Calculated properties

ScTiCo2 (space group P4/mmm) was studied in HSE06 (remark: doubtful), where its net magnetic moment μ equals 0.27 μ_B/atom.
Within PBEsol, CoNi (space group P4/nmm) is found to have a net magnetic moment μ of 1.13 μ_B/atom. In experiments on Co0.5Ni0.5 (alloy, fcc, Fm-3m), the saturation moment per atom is 1.173 μB (298 K).
CuCr5Se8 (space group F-43m) was studied in MVS, where its net magnetic moment μ equals 1.07 μ_B/atom.
Within r²SCAN, hexagonal Mn3Ge (+1.5% uniaxial deformation along [0001]) is found to have a net magnetic moment μ of 2.64 μ_B/atom. Experimentally, unstrained Mn3Ge (D0_22, I4/mmm) has a saturation moment per atom of 0.23 μB (298 K, composition Mn3.4Ge).